Simulation summary

According to r2SCAN, HfBi [P4/nmm] has a phonon-limited resistivity at 300 K along the most conductive direction (r2SCAN) of 22.68 μΩ-cm, a ρ_max/ρ_min over crystal directions in r2SCAN of 3.28, a phonon contribution to the resistivity at 77 K (Ziman formula, r2SCAN meta-GGA) of 6.38 μΩ-cm, a temperature coefficient of the phonon-limited resistivity at 300 K in r2SCAN of 0.34 % per K, an electron transport lifetime τtr at 300 K (Drude model, r2SCAN) of 9.1 fs and a r2SCAN plasma frequency of 4.27 eV. At the r2SCAN level, BaNiO3-type barium zirconium selenide shows a ρ of 5.33 g/cc, a formation energy ΔEcp relative to the most competing phases of 69 meV atom⁻¹ and a cohesive energy of 4.94 eV atom⁻¹. At the r²SCAN+rVV10 level, TmAgS2 [No. 26] (remark: 4f levels left out) shows a calculated VBM–CBM gap of 2.35 eV. At the HSE06 level, KLiSiAs2 [No. 119] shows a calculated minimum direct band gap of 1.01 eV. According to r2SCAN, CaTl2Pb [No. 152] has an atomic volume of 28.7 Å³/atom. According to HSE06, Al2GeS4 [No. 164] has a calculated VBM–CBM gap of 1.93 eV. According to r2SCAN, beta-ZrPt has a ρ of 12.74 g/cc, a cohesive energy of 6.66 eV atom⁻¹ and a DOS(EF) of 0.945 per eV per atom. At the r²SCAN+D4 level, HfSeS2 [No. 6] shows a ρ of 6.18 g/cc and a formation energy ΔEcp relative to the most competing phases of 33 meV atom⁻¹. According to r²SCAN+rVV10, Ti2InB2 [No. 194] has a net spin moment of 0.00 μ_B/atom. At the r2SCAN level, Sr2Pd [I4/mmm] shows a line resistivity at 8 nm linewidth and 300 K (square cross-section, r2SCAN) of 28.8 μΩ-cm. According to r²SCAN+rVV10, RaAuH2 [No. 140] has a formation enthalpy of -0.42 eV atom⁻¹. According to r²SCAN, of the electrons alone, at long wavelengths, K3Ba3SbP2 [No. 189] has an optical anisotropy Δn of 0.028 and a refr. index of 2.691. According to r2SCAN, Li5Nb5W3O24 [No. 146] has a maximum longitudinal piezoelectric stress coefficient of 5.32 C m⁻², a d33,max of 51.5 pC/N, a maximum longitudinal piezoelectric voltage coefficient of 81.7 mV m/N, a highest piezoelectric charge constant in shear of 103.1 pC/N, a hydrostatic piezoelectric strain constant of 9.9 pC/N and a maximum electromechanical coupling coefficient k_t² of 36.5 %. According to r2SCAN, Cr3Si-type triniobium aluminide has an atomic volume of 17.4 Å³/atom. At the HSE06 level, CaGeN2 [No. 122] shows a calculated minimum direct band gap of 4.09 eV and a ρ of 4.44 g/cc. According to r2SCAN, HfTi2Os3 [No. 123] has a phonon-limited resistivity at 300 K along the most conductive direction (r2SCAN) of 4.75 μΩ-cm, a ρ_max/ρ_min over crystal directions in r2SCAN of 1.02, a phonon contribution to the resistivity at 77 K (Ziman formula, r2SCAN meta-GGA) of 0.56 μΩ-cm, a temperature coefficient of the phonon-limited resistivity at 300 K in r2SCAN of 0.385 % per K, a Drude transport lifetime τtr at T = 300 K of 62.3 fs and a r2SCAN plasma frequency of 4.04 eV.